{"formula": "rhombohedral TiNbC", "sg": "R3m, #160", "xc": "SCAN", "density of electronic states g(E) within roughly 0.2 eV on either side of the Fermi level [states/eV per atom]": 0.717, "average band velocity magnitude at EF [10⁵ m/s]": 3.398}
{"formula": "orthorhombic HfSi", "sg": "Cmcm, #63", "case": "fixed TiSi cell", "xc": "rMS-RPBEl", "density of electronic states g(E) within roughly 0.2 eV on either side of the Fermi level [states/eV per atom]": 0.221, "average band velocity magnitude at EF [10⁵ m/s]": 6.071}
{"formula": "tetragonal ordered Hf₀.₅Zr₀.₅VSi", "sg": "I4mm, #107", "case": "fixed HfZrNb₂Si₂ cell", "xc": "MS0", "density of electronic states g(E) within roughly 0.2 eV on either side of the Fermi level [states/eV per atom]": 0.560}
{"formula": "orthorhombic Ru₂CuAl₃", "sg": "Cmmm, #65", "xc": "WC", "density of electronic states g(E) within roughly 0.2 eV on either side of the Fermi level [states/eV per atom]": 0.320}
{"formula": "Bi3InO", "sg": "Pm-3m", "xc": "r2SCAN", "density of electronic states g(E) within roughly 0.2 eV on either side of the Fermi level [states/eV per atom]": 0.688}
{"formula": "BaZnSi", "sg": "P63/mmc", "xc": "HSE12s", "density of electronic states g(E) within roughly 0.2 eV on either side of the Fermi level [states/eV per atom]": 0.145}
{"formula": "MgB", "sg": "R-3m", "xc": "LDA", "density of electronic states g(E) within roughly 0.2 eV on either side of the Fermi level [states/eV per atom]": 0.226, "average band velocity magnitude at EF [10⁵ m/s]": 7.028}
{"formula": "MoFe2GaN", "sg": "P4/mmm", "xc": "LDA", "density of electronic states g(E) within roughly 0.2 eV on either side of the Fermi level [states/eV per atom]": 0.730, "near-EF spin polarization [%]": -22.72, "maximum local spin moment [μB]": 1.672}
{"formula": "monoclinic LuAs₂P", "sg": "Pm, #6", "case": "fixed LaAs₂P cell", "xc": "TASK", "density of electronic states g(E) within roughly 0.2 eV on either side of the Fermi level [states/eV per atom]": 0.026}
{"formula": "tetragonal CoPt₂Pd₂", "sg": "I4mm, #107", "xc": "HSE06", "density of electronic states g(E) within roughly 0.2 eV on either side of the Fermi level [states/eV per atom]": 0.562, "near-EF spin polarization [%]": -45.48, "maximum local spin moment [μB]": 2.459}
{"formula": "D019 MoIr₃", "xc": "LDA (VWN)", "remark": "doubtful", "density of electronic states g(E) within roughly 0.2 eV on either side of the Fermi level [states/eV per atom]": 0.665}
{"formula": "trigonal Co₂Sn₂Ge", "sg": "P3̄m1, #164", "xc": "HSE06", "density of electronic states g(E) within roughly 0.2 eV on either side of the Fermi level [states/eV per atom]": 0.337, "c11 [GPa]": 146.5, "c12 [GPa]": 168.2, "c13 [GPa]": 113.6, "c33 [GPa]": 150.9, "c44 [GPa]": 49.59}